Computed values

Calculations on anatase TiO2 (101) (bulk I41/amd, free-standing slab, 6 cation layers) (2×1 cell, bare, doped with 1 Hf for Ti per 39 Å² cell, dopants in the second cation layer) with LDA on r2SCAN+rVV10 geometries (remark: the same calculation in r2SCAN+rVV10 missed its lab check) yield a segregation energy from the film's middle (negative if favorable) of -0.046 eV per Hf.